compound; case; method; remark; result
Ge(100)-(2×1) slab, one SH plus one H per dimer, every SH on the same row side; etch step (*Ge)2(*GeH)Ge(SH) + HCl(g) → (*Ge)(*GeH)GeCl(SH) + *GeH (HCl breaking the Ge-Ge back bond), initial geometry of the site Ge: Ge–S 2.26 Å, Ge–Ge 2.45, 2.46 and 2.50 Å, 1.28 nm² in-plane cell; HSE06-D3(BJ)//r²SCAN+rVV10; not checked against measurements; "binding energy of the reactant on the surface before reaction (negative if bound) -0.33 eV; reaction energy ΔEr from the isolated reactants to the product 0.45 eV; reaction energy from the separated reactants to the product, at the best site found 0.34 eV"
Si(100)-(2×1) slab, one OH plus one H per dimer, every OH on the same row side; etch step (*Si)2(*SiH)Si(OH) + HBr(g) → (*Si)2(*SiH)SiBr + H2O(g) (HBr replacing OH), lateral cell area of 1.18 nm²; rev-vdW-DF2//r²SCAN+rVV10; "not checked against measurements; a proton is already shared or passed in the adsorbed state; the surface is metastable, as it has a lower form"; binding energy of the reactant on the surface before reaction (negative if bound) -0.50 eV
hydroxylated α-cristobalite SiO2(101) (single silanols, 4.9 OH/nm²); "reaction O-Mg(C5H5)* + N2H4 → O-Mg(NHNH2)* + CpH (co-reactant's ligand exchange; following O-H* + MgCp2 → O-Mg(C5H5)* + CpH; the grafted Mg is bonded to one O and one OH of the surface), periodic cell with a 1.63 nm² cross section"; RPBE//r²SCAN+rVV10; not checked against measurements; "reactant Ead (negative for exothermic adsorption) -0.32 eV; ΔE_rxn (separated reactants → separated products, best site found) 0.99 eV"
β-Si3N4(0001) with 6.0 NH2 and 6.0 NH per nm²; "reaction N-H* + [Cu(iPr-amd)]2 → N-Cu2(iPr-amd)* + HiPr-amd (first ligand exchange; iPr-amd = N,N'-diisopropylacetamidinato), 1.50 nm² cell"; r²SCAN+rVV10; not checked against measurements; "reactant Ead (negative for exothermic adsorption) -1.34 eV; reaction energy from separated reactants to separated products 0.45 eV; ΔE_rxn (separated reactants → separated products, best site found) 0.06 eV; relative energy of the adsorbed product state before desorption (separated reactants = 0) -0.68 eV; desorption energy of the gaseous byproduct 1.13 eV"
HfO2(-111) (monoclinic, chlorinated surface, 9.2 Cl/nm²); ligand transfer Cl* + HI → I* + HCl, which hands I to a top Hf atom (originally bonded to 4 O and 3 Cl), lateral cell area of 1.31 nm²; ωB97M-V//r²SCAN+rVV10; "not checked against measurements; includes the strain of a crowded layer"; "binding energy of the reactant on the surface before reaction (negative if bound) -0.27 eV; energy of reaction from isolated reactants to desorbed products, with the surface in its most stable structure found 0.26 eV"
amorphous Al2O3 film surface carrying 7.2 fluorine atoms per nm²; ligand transfer F* + HCOOH → HCOO* + HF, which hands HCOO to a top Al atom (originally bonded to 2 O and 2 F), lateral cell area of 1.11 nm²; rev-vdW-DF2//r²SCAN+rVV10; "not checked against measurements; one patch of a glass that a learned potential made; the surface is metastable, as it has a lower form"; "binding energy of the reactant on the surface before reaction (negative if bound) -0.96 eV; energy of reaction from isolated reactants to desorbed products, with the surface in its most stable structure found -0.27 eV"
GaN(0001) under −3.0% lateral strain with an adlayer of hydrogen outside the reaction site; "reaction NH3(g) + CH3* → NH2* + CH4(g) (exchange with a surface group; the molecule's H atom bonds to the surface group's C atom, and the rest of the molecule stays on the surface) at a surface Ga atom, H-covered to 0.75 monolayer, next to an H-covered Ga, 0.99 nm² periodic surface cell"; RPBE//r²SCAN+rVV10; not checked against measurements; "pre-reaction adsorption energy, negative when bound -1.12 eV; reaction energy from separated reactants to separated products -0.73 eV; energy change from separated reactants to products still adsorbed on the surface 0.01 eV"